First-principles data

| Formula | Symmetry | Case | Functional | Remark | Result |
|---|---|---|---|---|---|
| CdZnSe2 | Pmn21 | - | PBEsol | - | volume 25.1 Å³ per atom |
| Hf4AuGeN2 | P-6m2 | neutral Au vacancy, 32-atom cell, from the pure elements | PBEsol | - | formation energy 2.47 eV |
| Sc₂Ge₂Te₅ | R3m, no. 160 | - | r²SCAN-L | - | density of states within about 0.4 eV of the Fermi level 0.204 states/eV per atom |
| B₂CS | I4̄2d, no. 122 | (1 1 0) surface plane, slab thickness = 7.3 Å | HSEsol | - | calculated band gap 1.41 eV |
| BiSn₄Au₃Ba₂ | P4̄m2, no. 115 | neutral V_Ba, 30 atoms per supercell, pure elements as reference | PET-OMAD-S (machine-learned potential) | - | formation energy 1.87 eV |
| ordered Cs₀.₂₅Rb₀.₇₅Hg | P1, no. 1 | - | PBEsol | - | density of states within about 0.4 eV of the Fermi level 0.587 states/eV per atom; energy of mixing from CsHg and RbHg in the P-1 structure 1.663 meV/atom |
| Ni₂TiSc | P4/mmm, no. 123 | (1 1 0) surface plane, slab thickness = 6.4 Å | r2SCAN | - | mean distance to the nearest neighbour 2.501 Å; distance between the film's outermost nuclei 4.569 Å; shortest distance between two atoms 2.356 Å |
| ordered Hf₀.₅Zr₀.₅Ge | Pmc2₁, no. 26 | - | r²SCAN+SOC | - | density of states within about 0.4 eV of the Fermi level 0.275 states/eV per atom |
| RuMoV₆ | P4/mmm, no. 123 | Ti_V (site 1 of 3), 1/24 substitution | HSE06 | - | density of states within about 0.4 eV of the Fermi level 0.855 states/eV per atom |
| InIr₄Sr₂Ge₃ | P4̄m2, no. 115 | neutral V_Ir (site 2 of 3), 30 atoms per supercell, pure elements as reference | BEEF-vdW | doubtful: it includes the strain energy of another functional's geometry | formation energy 1.14 eV |
| Ti₄SrO₈ | R3̄m, no. 166 | Hf_Ti (site 1 of 2), 1/8 substitution | PBEsol | - | substitution energy -0.29 eV |
| MgKSbBr₅Cl | P1, no. 1 | - | PBEsol | - | mean electronic relative permittivity 3.628; long-wavelength refractive index (mean over directions) 1.905 |